Computed values

Calculations on the reaction La(CH3)2* + F* + Al(CH3)3(g) → La(CH3)3* + AlF(CH3)2(g) at a top La atom (originally bonded to 9 F) on (0001) LaF3 (cell area 1.33 nm²) with ωB97M-V//r2SCAN+rVV10 (remark: not checked against measurements) yield an energy of reaction for ligand uptake of 1.32 eV. With r2SCAN ΔSCF on r2SCAN+rVV10 geometries, we obtain for an N atom (in N2, which has no bond to the surface; bonded to N; accepting an H bond from O; one of 2 alike) of reacted N2O (split into N2 (with no bond to the surface) and OH (with H from the slab, on Si)) on 4H-SiC(0001), with one H on each top Si atom (coverage 1.02 per nm²) (remark: not checked against measurements; other products may be lower; less sure, as electrons probably drifted into a level that the hole pulls down; a charge-transfer final state, so the main line may lie higher) a N 1s BE shift (reference: N attached to N in N2O vapor) of -1.08 eV and a final-state part of ΔBE(N 1s) vs. N bonded to N in N2O(g) of -1.94 eV.